First-principles data

Q: What does PBEsol ΔSCF on r2SCAN+rVV10 geometries give for a surface Ni atom (bonded to H, 6 Al and 4 Ni, and to Si of the adsorbate; level with the adsorbate-free surface's top heavy atom; one of 2 alike) beside intact adsorbed SiH3(NMe2) on bare NiAl(110) surface (surface concentration Γ = 1.08 nm⁻²) (remark: its lab check passed, but had no case like this)?
A: The BE(Ni 2p3/2) relative to the Fermi edge with single-line experimental calibration is 853.35 eV and the ΔBE(Ni 2p3/2) vs. the substrate peak is 0.48 eV.